First-principles data

When a Zn-on-Ga antisite defect in InGaZnO4 (P2/m, No. 10) (Ga and Zn ordered in rows, charge -1, atom: Ga with 5 O at 1.86 to 2.02 Å, 3.1 Å from the defect) is calculated with HSE06 ΔSCF on r2SCAN geometries (remark: such values missed their lab check, which had only other elements), the ΔEB(Ga 2p) relative to the perfect crystal is -0.61 eV. When Ti-doped m-Hf0.5Zr0.5O2 (P21/c), 9.38 cat% Ti (cell and ions relaxed to zero stress, single Zr15Hf14Ti3O64 SQS cell) is calculated with hybrid DFT (HSE06) (remark: not checked against measurements), the smallest of the three pseudocubic lattice parameters is 5.110 angstrom, the middle pseudocubic lattice parameter is 5.156 angstrom and the longest pseudocubic axis is 5.304 angstrom. We ran PBEsol at r2SCAN's lattice on C in an interstitial position in beta-Si3N4 (P6_3/m, No. 176) (charge +2, Cs symmetry, local vibrational mode: the highest of 2, an asymmetric N-C-N stretch) (remark: the structure may be metastable in r2SCAN) and found that its harmonic frequency is 1255 cm^-1. When Ga incorporated on the Al sublattice in sapphire (Al2O3) (charge -1, spin 1/2, about C3 symmetry, nucleus: O with 4 Al at 1.86 to 1.99 Å, 3.2 Å from the atom with the most spin, mean of 3 alike) is calculated with PBEsol on HSE06 geometries (remark: this charge is never the stable one), the ¹⁷O isotropic hyperfine coupling constant is -10.9 MHz, the anisotropic part b of the ¹⁷O hyperfine interaction (A∥ = a_iso + 2b) is -0.47 MHz, the ¹⁷O NQCC is 2.12 MHz and the ∫(ρ↑ − ρ↓) dV over the atom's Voronoi cell is 0.007 electrons. We ran ωB97M-V/SMD//B3LYP-D4 with no outer waters on aqueous [Mn(NO3)(OH)(H2O)4] (octahedral, sextet, ligand bound by 1 O; ligand, in any protonation state: nitrate) and found that its highest occupied molecular orbital (HOMO) energy is -8.657 eV, its LUMO eigenvalue (state may have diffuse character) is 0.562 eV, its continuum solvation energy is -191.2 kJ mol⁻¹ and its total dipole μ_tot is 14.12 D. We ran PBE0-D3(BJ) on gaseous Al(CH3CH(CH2)CH3)2(iPr-amd) (iPr-amd: N,N'-diisopropylacetamidinate) and found that its Al-C bond length (central atom to ligand) is 1.976 angstrom, its Al-N bond length (central atom to ligand) is 1.94 angstrom, its Knizia IAO charge on the central Al atom is 1.06 e and its central-atom Al net charge from Bader charge analysis is 2.38 e. When MnP-type IrSi is calculated with TASK (remark: not checked against measurements; the lattice has imaginary phonons at 295 K in one or more functionals), the G/A (ballistic) across (111) is 0.582 ×10¹⁵ S/m² and the orientation-averaged ballistic conductance per unit area is 0.445 ×10¹⁵ S/m². When the ledge along [0001] on the (10-10)-oriented surface of Ru (P6_3/mmc, No. 194) (vicinal surface: (3-1-20), unreconstructed, step height: one layer, terrace width: 6.7 Å, terrace termination: short d12, edge termination: lowest PBEsol energy, min. CN: 7 (Ru), site average: Ru atoms with CN 11, r_cut = 3.15 Å) is calculated with DFT (PBEsol), the atomic shift from the bulk-truncated position perpendicular to the vicinal plane (positive toward the vacuum) is 0.00 angstrom, the average bond length change relative to bulk is -0.5 % and the εd − EF (occupied states only) is -3.21 eV. We ran rev-vdW-DF2//r2SCAN+rVV10 on the reaction AcOH → C2H3O2* + H* (by C-H scission; AcOH = acetic acid) on bare C54-TiSi2(001) (1.57 nm² cell) (remark: not checked against measurements; other bonds change too; the slab has a lower form) and found that its reaction energy from the separated reactants to the adsorbed products is -0.87 eV. When the Mo(CH2CHCHCH2)3/CH3CH(CH3)OH process for Mo, Mo(CH2CHCHCH2)3(g) + 3 CH3CH(CH3)OH(g) → Mo(s) + 3 CH3C(CH3)O(g) + 6 C2H4(g) is calculated with CCSD(T) with measured sublimation enthalpies, the ΔH_rxn(298 K) is 1.36 eV. When a near-interface Ga dangling bond with three N back-bonds at Al2O3/Al0.25Ga0.75N(0001) (0.9 Å into the Al0.25Ga0.75N from interface 1, the Ga face, (0001), of Al0.25Ga0.75N against Al2O3, total charge 0, reaction: Ga• + NH3 → Ga-NH2 + H) is calculated with DFT (r2SCAN) (remark: one path at one site in one model; the released atom ends up bonded, not free; not checked against measurements), the activation energy for the reverse reaction, Ea,r is 0.38 eV. When an O atom (bonded to 3 Al at 1.76 to 1.98 Å; 2.6 Å from the defect's centre; 2.0 Å into the amorphous Al2O3 from the interface) at interstitial H (charge +1; 1.5 Å into the amorphous Al2O3 from the interface) in a stack of o-phase Hf0.5Zr0.5O2(100) on an amorphous Al2O3 layer is calculated with PBEsol ΔSCF on HSE06 geometries (remark: atoms' shifts narrowly missed their lab check; one small model of the interface; the alloy is an ordered stand-in), the O 1s BE shift vs. the same atom without the defect is 0.23 eV, the ΔEB^initial(O 1s) vs. the same atom without the defect is 0.21 eV and the core-hole screening contribution to the O 1s shift with respect to the same atom in the absence of the defect is 0.02 eV.